Computed values

With RPBE//rev-vdW-DF2, we obtain for the BOC(CH₃)(CHC(CH₃)(O)) adsorbate on Rh(100) (remark: the same calculation in rev-vdW-DF2 missed its lab check) an E_form using BH₃, H₂O, CH₄ and H₂ gases as references of 4.00 eV.
Calculations on a N_O center in monoclinic ZrO₂ (charge +2, at a 3-fold site of O, C1 symmetry) with HSE06 at r²SCAN's lattice yield a N-O bond distance at the defect site of 1.369 Å.
Calculations on a surface O atom (bonded to 2 Hf, and to C of the adsorbate; level with the adsorbate-free surface's top heavy atom) beside intact adsorbed acetone on bare monoclinic HfO2(-111) (coverage 0.76 per nm²) with HSE06 ΔSCF on r²SCAN+rVV10 geometries (remark: its lab check passed, but had no case like this; a bond of the surface opens) yield an O 1s binding energy (referenced to the vacuum level of the adsorbate-free surface, calibrated to one measured line) of 536.53 eV and a ΔEB(O 1s) relative to the substrate line of 1.05 eV.
Calculations on a 3C-SiC crystal (F-43m) with 3.0×10²¹ oxygen atoms per cubic centimeter incorporated on 6.25% of its silicon sites (periodic array of neutral dopants, at the undoped r2SCAN lattice, site symmetry mm2, no spin-orbit coupling) with HSE06 on r²SCAN geometries (remark: not checked against measurements) yield a calculated undoped host band gap of 2.223 eV.
Calculations on a V_O center in rutile TiO₂ (charge 0, spin 1, about C1 symmetry, nucleus: O with 3 Ti at 1.75 to 2.03 Å, 7.2 Å from the atom with the most spin) with DFT-HSE06 yield an isotropic hyperfine parameter a for ¹⁷O of 3.09 MHz, an A_dip(¹⁷O) (A∥ = A_iso + 2A_dip) of -1.21 MHz, a ¹⁷O quadrupole coupling constant of 1.42 MHz, an EFG asymmetry parameter η of 0.56, a net unpaired spin inside the atomic Voronoi polyhedron of 0.013 electrons and a Ns↑ − Ns↓ in the atom's PAW sphere of -0.001 electrons.
Calculations on a top Sn atom (originally bonded to 5 O and 1 F) carrying 2 NH2 (the surface has 2 F fewer) on surface-fluorinated rutile-type SnO₂(110) with an areal F density of 9.3 nm⁻² (1.29 nm² cell) with r²SCAN+rVV10 (remark: a state may be metastable; sensitive to the slab's thickness) yield an atomic charge of Sn from Bader analysis of 2.45 e, a total ligand charge by Bader partitioning of -0.93 e, a displacement of the Sn atom toward the vacuum of 0.04 Å, a shortest Sn–surface bond length of 1.99 Å and a no. of Sn-surface bonds left of 4.
With DFT-HSE06, we obtain for a regular Si-Si bond with an added H atom near the SiO₂/Si₀.₅Ge₀.₅(001) interface, Si₀.₅Ge₀.₅ strained to Si (1.6 Å into the Si0.5Ge0.5 from interface 1) (remark: one site in one model; its depth differs with its charge; not checked against measurements) an energy required to remove the H atom to a free neutral atom at fixed defect charge 0 of 0.95 eV, an Eb vs. free H atom (EF = Ev + Eg/2 in Si₀.₅Ge₀.₅, > 0 if bound) of 1.00 eV and an energy gain on capture of a neutral H atom from vacuum (Fermi level at the Si₀.₅Ge₀.₅ conduction-band minimum, positive if exothermic) of 1.37 eV.
Calculations on C on O's site next to Si on Al's site in alpha-Al2O3 in R-3c (charge +2, spin 1/2, about C1 symmetry, nucleus: Al with 5 O at 1.84 to 1.98 Å and 1 C at 2.09 Å, 2.09 Å from the atom with the most spin) with DD-PBE0 on HSE06 geometries (remark: the isotropic part lacks core polarization) yield an isotropic component of the aluminum-27 hyperfine interaction of 30.2 MHz and a ²⁷Al anisotropic hyperfine constant b (A∥ = a + 2b) of 6.29 MHz.
Calculations on a Ga atom (bonded to 5 O at 1.88 to 2.05 Å) in amorphous gallium-zinc oxide (5:1 Ga:Zn) (defect-free, quenched sample 7) with LAK on r²SCAN geometries (remark: such values missed their lab check; a learned potential made the glass) yield a C_Q (e²qQ/h) of ⁷¹Ga of 18.8 MHz.
Calculations on the MoO₂(acac)2* → MoO(acac)2* + O* step on the (321) facet of Mo with a preadsorbed Si layer of 5.4 per nm² (1.67 nm² cell, acac: acetylacetonate) with RPBE//rev-vdW-DF2 (remark: the clean surface was searched harder than the layer; it binds differently on the clean surface) yield a ΔEa,app (covered − clean), with gas-phase reference states of 1.91 eV.
With DFT-r2SCAN, we obtain for an In atom (with a share of the trapped electrons; neighbours O at 2.14, 2.20, 2.23 and 2.23 Å; nearest metal Zn at 2.58 Å; 1.97 Å from the defect) at an O vacancy with one H 3.0 Å away (charge -1; as H on metal; the missing O was bonded to 1 In, 1 Ga and 1 Zn; the metals nearest to the vacant site are Zn at 1.6 Å, In at 2.0 Å, Ga at 2.5 Å, Zn at 3.1 Å and Zn at 3.5 Å) in a-InGaZnO₄ model prepared by cooling at 270 K/ps (remark: not checked against measurements; a learned potential made the glass; it may ionize in a larger cell; metals trap two of the electrons, and in HSE06 such forms are almost never as stable as charge +1; includes a lasting rearrangement of the glass; without the cell's charged background, about 0.2 eV higher per unit of positive charge; with the core hole its sign may differ) a ΔEB(In 1s, initial state) with respect to the pristine-film In average of -0.25 eV and an initial-state In 1s core-level binding energy shift relative to the same atom in the defect-free structure of 0.10 eV.
Calculations on the (Liᵢ–Fe_Ga) defect complex in wurtzite GaN (charge +1, spin 5/2, about Cs symmetry, nucleus: Ga with 4 N at 1.94 to 1.95 Å, 3.19 Å from the atom with the most spin) with r²SCAN on HSE06 geometries (remark: the isotropic part lacks core polarization; in a test radical the isotropic part was over 25% off the all-electron value) yield a ⁶⁹Ga isotropic hyperfine coupling of 5.86 MHz and a dipolar hyperfine coupling T(⁶⁹Ga) (A∥ = A_iso + 2T) of 1.17 MHz.
With DD-PBE0, we obtain for one H atom captured in an O vacancy in a-InSnZnO_x (In:Sn:Zn = 1:1:1) (remark: a learned potential made the glass; not checked against measurements; some of its traps are shallow in r2SCAN, and may ionise in a larger cell; at some sites another trap is over 1 eV lower) a standard deviation of the (+1/-1) charge transition level over sites of 0.41 eV and a σ of ε(+1/-1) over sites, after any downhill hop at each charge of 0.30 eV.
With DFT-r2SCAN, we obtain for an In atom (bonded to 5 O; to 4 O without the defect; 3.36 Å from the defect) at an O vacancy with one H 4.4 Å away (charge -1; as H on metal; the missing O was bonded to 2 In and 2 Zn; the metals nearest to the vacant site are In at 1.8 Å, In at 2.0 Å, Zn at 2.2 Å, Zn at 3.2 Å and In at 3.5 Å) in amorphous In-Zn oxide (In:Zn = 2:1) (remark: not checked against measurements; a learned potential made the glass; the structure isn't a minimum in HSE06; it may ionize in a larger cell; metals trap two of the electrons, and in HSE06 such forms are almost never as stable as charge +1; without the cell's charged background, about 0.2 eV higher per unit of positive charge; with the core hole its sign may differ) a ΔEB(In 1s, initial state) with respect to the pristine-film In average of -0.04 eV and an initial-state In 1s core-level binding energy shift relative to the same atom in the defect-free structure of -0.33 eV.
With optB86b-vdW on r²SCAN geometries, we obtain for a Coᵢ center in IrSi in No. 62 (remark: not checked against measurements) a heat of solution of Co from bulk cobalt of 0.72 eV.
With r²SCAN+rVV10, we obtain for one Ne atom in amorphous-phase TiSi₂O₆ (at one cell's lowest site, centred 3.02 Å from the nearest atom of the undisturbed glass, closest contact Ne to O 3.02 Å, at rest) (remark: a learned potential made the glass) a highest harmonic frequency of the guest (host atoms fixed) of 70 1/cm, a harmonic vibrational frequency of the guest's 2nd highest mode with the glass atoms frozen of 50 1/cm and a 3rd highest harmonic frequency from the guest-only partial Hessian of 30 1/cm.
With PBEsol ΔSCF on r²SCAN+rVV10 geometries, we obtain for a C atom (in C3H9Si; bonded to 3 H and Si, and to Ru of the surface; one of 2 alike) of the adsorbed product of the step SiMe3(NMe2) → SiMe3* + NMe2* on adsorbate-free Ru(0001) (coverage 0.99 per nm²) (remark: its lab check passed, but had no case like this; the product may have lower forms) a C 1s core-level binding energy (CLBE, Fermi-level reference, aligned to one measured peak) of 283.81 eV.
Calculations on a Ga atom (bonded to 4 O; 3.30 Å from the defect) at an O vacancy (charge +2; the missing O was bonded to 3 Ga; nearest metals Ga at 1.9 Å, Ga at 2.1 Å, Ga at 2.4 Å, Ga at 3.3 Å and Ga at 3.3 Å) in non-crystalline In–Ga–Zn oxide with [In]:[Ga]:[Zn] = 1:3:2 with LAK on r²SCAN geometries (remark: such values missed their lab check; a learned potential made the glass; includes a lasting rearrangement of the glass; the sign means little, as η is near 1) yield a C_Q (e²qQ/h) of ⁷¹Ga of -21.5 MHz.
With DFT-PBEsol, we obtain for polar orthorhombic Hf₀.₅Zr₀.₅O₂ (space group Pca2_1) with 6.25% of the cations replaced by Ba and 6.25% by W (stress-free, one quasi-random Hf14Zr14Ba2W2O64 cell) (remark: not checked against measurements) an average high-frequency dielectric constant ε∞ of 5.46.
With r²SCAN on HSE06 geometries, we obtain for a Cr_Ge center in Ge-I (at the measured lattice, charge 0, spin 1, about Td symmetry, nucleus: Ge with 3 Ge at 2.45 Å and 1 Cr at 2.48 Å, 2.48 Å from the atom with the most spin, mean of 4 alike) (remark: may be spin-contaminated) a net unpaired spin inside the atomic Voronoi polyhedron of -0.145 electrons.
With harmonic transition-state theory on optB88-vdW//rev-vdW-DF2, we obtain for the reaction CoCp(CO)2* → CoCp(CO)* + CO* on Co/Si-terminated CoSi2(110) (remark: the same calculation in rev-vdW-DF2 missed its lab check on barriers; it probably has a faster way to split) a log10 kf(200 °C) in s⁻¹ of 9.6, a log10 kf(300 °C) in s⁻¹ of 10.2, a log10 kf(400 °C) in s⁻¹ of 10.6, a log10 kb (s⁻¹ per site, unit coverages) at 300 °C of -0.5 and a log10 of the reaction probability per gas-surface collision at 300 °C of 0.0.
Calculations on RuCp2 adsorbed on fluorinated rutile GeO2(110), with 5.6 terminal F and 5.6 bridging F per nm² (coverage 0.93 per nm², intact) with r²SCAN+rVV10 (remark: not checked against measurements; the gap nearly closes, so it's sensitive to the cell and method; depends on the slab's thickness) yield an energy of adsorption, negative when adsorption is favorable of -0.93 eV.
With r²SCAN ΔSCF, we obtain for the (V_P–N_P) defect complex in zincblende InP (charge +3, atom: N with 4 In at 2.16 to 2.29 Å, part of the defect) (remark: such values missed their lab check; one k-point can split like atoms by about 0.3 eV) a ΔEB(N 1s) relative to N_P (q = 0) of 0.78 eV, an initial-state term of ΔEB(N 1s) (reference: N on the P site, defect charge 0) of 0.79 eV and a final-state contribution to the N 1s core-level shift relative to N on the P site in charge state 0 of -0.01 eV.
With PBEsol on HSE06 geometries, we obtain for Tc on Ga's site in zinc-blende GaP in F-43m (charge -1, spin 1/2, about C3v symmetry, nucleus: P with 4 Ga at 2.35 to 2.37 Å, 6.02 Å from the atom with the most spin, mean of 3 alike) a net unpaired spin inside the atomic Voronoi polyhedron of 0.021 electrons.